Task: estimate the r2SCAN+U result for K2 Ni2 O3 (space group I2₁3, no. 199).
Answer: calculated least direct gap 1.55 eV